Computed values

| Crystal | System | Theory | Remark | Relative energy of the final state (zero: separated neutral dangling bond and NH3 gas molecule) [eV] |
|---|---|---|---|---|
| Si(110)/SiO2 system | Si dangling bond (backed by three Si, a centre of the Pb family) near the interface, 0.9 Å into the Si from interface 1, total charge 0, reaction: Si• + NH3 → Si-NH2 + H | r2SCAN+rVV10 | one path at one site in one model; the bonds that change differ from those named; the released atom ends up bonded, not free; the products have a lower arrangement; not checked against measurements | 0.15 |